DFT results

Crystal, Space group, System, Method, Remark, Result, expt.
TiNiCuAl, -, "(110) film, about 8 Å thick, with Co for the outermost Al", PBEsol, -, average distance from each atom to its closest neighbor 2.353 Å; thickness d from the bottommost to the topmost atom 7.464 Å; minimum distance d_min from a substitution site to any atom in the rest of the slab 2.296 Å, -
BaMgO₂ (100) surface, No. 129, 5.9 Å thick film, r²SCAN+D4, -, E_vac − E_VBM 4.1 eV, -
Ti₄TaAl₂C₃, No. 160, "S at the C position (site 3 of 3), site fraction 1/12", HSE06, doubtful: it includes the strain energy of another functional's geometry, substitution energy 0.1 eV, -
Mg₃Y₃IrPt₂ (101̄0) surface, No. 189, 12.6 Å thick film, SG4, doubtful: it includes the strain energy of another functional's geometry, γ_surf 1.3 J/m^2, -
LaRhAsO, P4/nmm, "(100) surface, 6.1 Å film", HSE06, -, work function 3.7 eV, -
GaAl₂PAs₂ (100) surface, No. 71, 7.2 Å thick film, r²SCAN+D4, doubtful: it includes the strain energy of another functional's geometry, γ_surf 0.8 J/m^2, -
Pd₂Au₈Ag (100) surface, No. 12, 14.0 Å thick film, optB88-vdW, -, work function 5.0 eV, -
MgGa₂SnN₄, No. 6, "neutral Mg monovacancy, 32 atoms per supercell, pure elements as reference", PBEsol, -, ΔE_f 6.6 eV, -
CaZnAs, No. 12, -, PBEsol, -, bulk elastic modulus 56 GPa, -
Ta₃VW₂ (110) surface, No. 123, 9.0 Å thick film, r2SCAN, -, work function 4.9 eV, -
Ta₅Si₃, No. 69, "Ni at the Si position (9-fold site), site fraction 1/12", MACE-MPA-0 (machine-learned potential), -, substitution energy 1.1 eV, -
rock-salt ZnO (110) surface, No. 225, 9.1 Å thick film, PBEsol, -, γ_surf 1.6 J/m^2, -
anti-CdI2-type Ti2O, P-3m1, "F substituting for O, 1 in 9", SevenNet-l3i5 (machine-learned potential), -, substitution energy 1.0 eV, -
R-Nb₂O₅ (010) surface, -, 5.7 Å thick film, HSE03, -, calculated band gap E_g 3.8 eV, bulk Nb2O5 (phase not stated): band gap = 3.41 eV
Li₄OsH₆, No. 167, "Co at the Os position, site fraction 1/4", HSE06, -, calculated max. energy gap near E_F 2.441 eV; calculated highest occupied to lowest unoccupied eigenvalue gap 0.000 eV; net magnetic moment of the simulation cell (spin only) 1 Bohr magnetons; maximum atom-resolved spin moment 0.771 Bohr magnetons, -
Zr₂Co₂Al, No. 127, -, HSE06, doubtful: it includes the strain energy of another functional's geometry, formation energy from the elements -0.2 eV/atom, -